Calculated properties

Q: What does r2SCAN+rVV10 give for Cs₃RbSe₂ in P4̄m2?
A: The E_f is -1.3 eV/atom.

Q: What does DFT-r2SCAN give for Ge₃Sn₈C in P3m1?
A: The E_f is 0.3 eV/atom.

Task: estimate the DFT-r2SCAN result for Cu₂HgSnTe₄ in Ama2.
Answer: E_f -0.2 eV/atom

Task: estimate the rev-vdW-DF2 result for CaSn3Zn2O6 in Cmm2.
Answer: E_f -1.6 eV/atom

Task: estimate the r2SCAN+rVV10 result for C₁₆Co₂F₂₄S₈ in P1̄.
Answer: E_f -1.1 eV/atom

Q: What does r2SCAN+D3(BJ)-ATM give for anti-La2O3-type trimagnesium dinitride?
A: The E_f is -0.8 eV/atom.
In the lab, Mg3N2 (Ia-3) shows a formation enthalpy of -461.1 kJ/mol (298 K).

Q: What does rev-vdW-DF2 give for Re₃Pt₁₂Cu in P4/mmm (remark: doubtful: it includes the strain energy of another functional's geometry)?
A: The E_f is 0.0 eV/atom.

Q: What does DFT-HSE06 give for MgPb₅Se₂Te₄ in P3m1?
A: The E_f is -0.5 eV/atom.

Task: estimate the DFT-PBEsol result for FeCu₄S₅ in I4̄.
Answer: E_f -0.3 eV/atom

Task: estimate the PET-OMat-S (machine-learned potential) result for Hf₂SnV₂S₁₀ in P3̄m1 (remark: doubtful: it includes the strain energy of another functional's geometry).
Answer: E_f -1.0 eV/atom

Task: estimate the DFT-PBEsol result for GdCoGe3 in Pmn21.
Answer: E_f -0.6 eV/atom

Task: estimate the PET-MAD-S 1.6 (machine-learned potential) result for Mg₃Hg₄Se₇ in R3m.
Answer: E_f -0.8 eV/atom